Computed values

Q: What does r2SCAN+rVV10 give for Ta grown pseudomorphically on Rh(100) (remark: this method missed its lab check on wetting)?
A: The energy per atom to add ML 1, referenced to strain-free bulk metal (negative if wetting) is -0.08 eV, the incremental formation energy per atom of layer 2 vs. unstrained bulk metal is -0.12 eV, the incremental formation energy per atom of layer 3 vs. unstrained bulk metal is 0.27 eV, the Δγ = (EML/sub − E_sub − N E_bulk)/A is -0.19 J/m², the monolayer binding energy per adatom, relative to atoms in vacuum, for the first ML (> 0 if bound) is 8.39 eV and the energy cost per atom of placing the first monolayer in the second layer, with the substrate's top layer above it is -1.12 eV.

Task: estimate the rev-vdW-DF2//r2SCAN+rVV10 result for the reaction OH* + EtSH → SEt* + H2O (EtSH = ethanethiol) on a-SiO2 with a surface OH coverage of 4.1 per nm² (slab cell with a surface area of 1.45 nm²) (remark: r2SCAN+rVV10 missed its lab check on barriers; one patch of a glass that a learned potential made; the slab has a lower form).
Answer: activation barrier relative to the adsorbed state 1.71 eV and TS energy relative to separated reactants 0.91 eV

Task: estimate the HSE06 on r2SCAN geometries result for the intrinsic SF on (111) in InAs (space group F-43m) (n = 2×10²⁰ cm⁻³) (remark: not checked against measurements; the cell has little or no gap).
Answer: fault energy per unit area 28.8 mJ/m²

Q: What does LAK on r2SCAN geometries give for an O atom (bonded to 3 In and 1 Zn; 3.78 Å from the defect) at interstitial H (charge -1; as H on metal; nearest metals Zn at 1.8 Å, In at 1.9 Å, Ga at 2.7 Å, In at 3.2 Å and Ga at 3.2 Å) in amorphous In-Ga-Zn-O (In:Ga:Zn = 1:3:2) (remark: such values missed their lab check; a learned potential made the glass; usually not the lowest form at this charge)?
A: The C_Q (e²qQ/h) of ¹⁷O is 2.37 MHz.

Task: estimate the DFT-HSE06 result for oxygen vacancy near the a-HfO2/a-Al2O3 interface (0.9 Å into the amorphous Al2O3 from interface 1, total charge 0, reaction: the O vacancy + H2 → 2 H on its cations) (remark: one path at one site in one model; the products have a lower arrangement; not checked against measurements).
Answer: reverse barrier 1.27 eV and total-energy change from initial to final state -1.03 eV

Q: What does r2SCAN+rVV10//rev-vdW-DF2 give for the reaction CH3Cl* → CH3* + Cl* on Al-terminated θ-CuAl2(001) (remark: the same calculation in rev-vdW-DF2 missed its lab check)?
A: The Ea from the adsorbed reactant is 0.40 eV and the transition-state level on the energy profile, with the gas-phase reactant as zero is 0.06 eV.

Q: What does DFT-r2SCAN give for Sn substituting for Ga (SnGa) in α-GaN (minimum-energy configuration at every charge state) (remark: not checked against measurements)?
A: The trace of the relaxation volume tensor for q = +1, EF at the VBM is 7.2 Å^3, the relaxation volume at charge +1, Fermi level at the bottom of the conduction band is 12.9 Å^3, the strain derivative of the defect formation energy, dE_f/dε, for biaxial tension in the (001) plane, q = +1, EF at the VBM is -169 meV/% and the ∂E_form/∂ε for [100] uniaxial loading with free lateral relaxation, tensile strain positive, charge +1, Fermi energy at the VBM is -57 meV/%.

Q: What does r2SCAN ΔSCF on r2SCAN+rVV10 geometries give for a surface Ni atom (bonded to 4 Si, and to C and Ga of the adsorbate; 0.5 Å above the adsorbate-free surface's top heavy atom) beside intact adsorbed GaMe3 on bare NiSi(010), in the setting Pnma, whose b is the shortest axis (coverage 0.89 per nm²) (remark: its lab check passed, but had no case like this; the thin slab distorts; the surface is metastable, as it has a lower form; its calibration, in a metal, may not carry over; at best metastable, as a reacted form is lower)?
A: The binding energy of the Ni 2p3/2 photoemission line (zero at the Fermi level, calibrated using one measured line) is 853.05 eV.

Task: estimate the r2SCAN+rVV10 result for a full inhibitor layer of hexamethyldisilazane (bound by SiMe3(NHSiMe3) → SiC3H10N* + SiC3H9*) on Mo(110) (clean surface) (surface cell area 1.54 nm², 1.3 molecules nm⁻²) (remark: this method missed its lab check on layers' densities and losses).
Answer: average reaction energy per molecule -2.45 eV and adsorption reaction energy of the weakest-bound molecule in the layer (negative = exothermic) -2.40 eV

Task: estimate the rev-vdW-DF2 result for the reaction Ni(CH2CHCH2)(Cp)* + H* → Ni(Cp)* + CH3CHCH2* on Ni(111) (remark: this method puts whole depositions too far uphill).
Answer: ΔrE for separately adsorbed species -1.27 eV

Task: estimate the DD-PBE0 on r2SCAN geometries result for a single interstitial Al atom in a-LaAlO3 (q = +1, midgap Fermi level, mean over the most stable site in each supercell) (remark: not checked against measurements; a learned potential made the glass).
Answer: formation energy with μ_Al set to the energy of an isolated Al atom -3.95 eV

Q: What does scalar-relativistic Hartree-Fock give for a single gas-phase pair of neutral Zn and Ru atoms (lowest potential curve found, separated-atom asymptote set to zero) (remark: not checked against measurements)?
A: The energy relative to the separated atoms at R = 2.2 Å is 1.033 eV and the energy relative to the separated atoms at R = 2.4 Å is 0.449 eV.

Q: What does ωB97M-V//ωB97X-D3(BJ) give for the gas-phase ion-pair formation e⁻ + BCl2(NHtBu) → BCl(NHtBu)⁺ + Cl⁻ + e⁻ (remark: not checked against measurements)?
A: The 0 K thermochemical limit for the reaction is 7.73 eV.

Q: What does DFT-r2SCAN give for an O atom (bonded to 3 In and 1 Zn; 3.49 Å from the defect) at an O vacancy (charge 0; the missing O was bonded to 2 In and 2 Zn; nearest metals Zn at 1.5 Å, Zn at 1.9 Å, In at 1.9 Å, In at 2.4 Å and Ga at 3.5 Å) in amorphous InGaZnO4 (cooled at 270 K/ps) (remark: not checked against measurements; a learned potential made the glass; with the core hole its sign may differ)?
A: The initial-state O 1s core-level binding energy shift relative to the O average in the defect-free film is 0.45 eV and the initial-state contribution to the O 1s binding energy shift, referenced to the same atom with no defect present is -0.20 eV.

Q: What does scalar-relativistic LDA give for a single gas-phase pair of neutral Na and Cl atoms (lowest potential curve found, separated-atom asymptote set to zero) (remark: not checked against measurements)?
A: The energy relative to the separated atoms at R = 0.4 Å is 899.8 eV, the energy relative to the separated atoms at R = 0.45 Å is 688.3 eV, the energy relative to the separated atoms at R = 0.5 Å is 517.7 eV, the energy relative to the separated atoms at R = 0.6 Å is 288.6 eV, the energy relative to the separated atoms at R = 0.7 Å is 167.9 eV and the energy relative to the separated atoms at R = 0.8 Å is 102.8 eV.

Q: What does LAK on r2SCAN geometries give for an In atom (bonded to 5 O; 2.76 Å from the defect) at an O vacancy holding two H (charge 0; as two H on metals; the missing O was bonded to 1 In and 3 Ga; nearest metals Ga at 2.1 Å, Ga at 2.1 Å, In at 2.3 Å, Ga at 2.8 Å and In at 3.5 Å) in a-In-Ga-O (cation ratio In:Ga = 1:5) (remark: such values missed their lab check, which had only other elements; a learned potential made the glass)?
A: The ¹¹⁵In C_Q is -136 MHz.